Computed values

aqueous-phase OH⁻ attack cleaving the Ge–N linkage of the GeF3-NHGe(OH)3 cluster representing an oxidized germanium nitride surface, 3 extra explicit H2O, [etchant] = 1 M, associative pathway
functional: ωB97M-V/SMD//B3LYP-D4
remark: this method missed its lab check
Gibbs energy of the fifth transition state relative to the separated reactants (Ge-N breaks, 25 °C): -104.1 kJ/mol
Gibbs energy of the product complex relative to the separated reactants (25 °C): -120.5 kJ/mol

aqueous cleavage of the Si-O bond of SiF3-OAl(OH)3⁻ (a cluster model of a silicate of Al) by water, associative pathway in pure water, 3 extra explicit H2O
functional: PBE0-D3(BJ)/SMD//B3LYP-D4
remark: this method missed its lab check; in ωB97M-V/SMD it lies below a neighboring minimum, so is no barrier from that side; includes the metal's uptake of water; the metal may hold too few waters; forms with a further bridge, which can be much lower, were left out
Gibbs energy of the fifth transition state relative to the separated reactants (H transfer, 25 °C): 29.9 kJ/mol

aqueous reaction Si(NH2)2F-N(SiH3)2 + H3PO4 + H3O⁺ (Si–N cleavage, silicon nitride cluster model), extra explicit H2O: 3, etchant: 1 mol/L, preassociated, mechanism: associative
functional: r2SCAN-D4/SMD//B3LYP-D4
remark: this method missed its lab check
Gibbs energy of the fifth transition state relative to the separated reactants (2 H transfers, 25 °C): -65.4 kJ/mol
Gibbs energy of the fifth intermediate relative to the separated reactants (adduct, 25 °C): -90.4 kJ/mol
Gibbs energy of the sixth transition state relative to the separated reactants (Si-N breaks, 25 °C): -71.9 kJ/mol
Gibbs energy of the product complex relative to the separated reactants (25 °C): -98.2 kJ/mol